Formula & Symmetry & Method & Largest atomic moment [μB] & Magnetisation [T] & Lead of parallel spins over the best other order [meV per magnetic atom] \\
\hline
BaCa7Mn15BeP16 & P3m1 & r2SCAN & 3.92 & 0.00 & -382 \\